Simulation summary

Formula, Space group, Functional, Average distance from C to its 6 nearest neighbors [Å], Average distance from B to its 6 nearest neighbors [Å]
Nb₈BC₃, C2/m, r2SCAN, 2.201, 2.244